DFT results

When a neutral O interstitial in HfTiSe4 (P-3m1) (24-atom cell) is calculated with PBE+D3(BJ), the electronic DOS in a window of about ±0.4 eV centered on the Fermi energy is 0.165 states/eV per atom.

When the (11-20) facet of CuPt-ordered In₂AsSb (No. 160) (6.7 Å film) is calculated with DFT-PBEsol, the ionization energy is 4.76 eV.

We ran DFT-PBEsol on the (110) facet of B6 Ca1 (No. 221) (11.7 Å film) and found that its surface energy is 3.11 J/m2.

When the (110) facet of rock-salt NaCl (4.0 Å film) is calculated with HSE06@PBE, the ionization energy is 7.59 eV. When NaCl (Fm-3m) is measured, the ionisation energy is 8.54 eV (photoelectric threshold).

When Cl incorporated on the O sublattice (4-fold site) in Na2 O3 Zn2 (No. 96) (1 in 12) is calculated with SevenNet-l3i5 (machine-learned potential), the substitution energy is 1.23 eV.

When Cl2 Hf1 P2 Zr1 (No. 6) is calculated with PBE+D3(BJ), the bulk modulus is 33 GPa.

When Hf1 O8 Ti1 W2 (No. 65) is calculated with DFT-r2SCAN, the lattice constant a is 6.689 Å, the lattice constant b is 6.904 Å and the lattice parameter c is 5.902 Å.

When Ga2 O7 P1 Sc1 (No. 8) is calculated with SevenNet-0 (machine-learned potential) (remark: doubtful: the cell and its end members may not have kept one structure), the mixing enthalpy with respect to R3m Ga₃PO₇ and R3m Sc₃PO₇ is -5.795 meV per atom.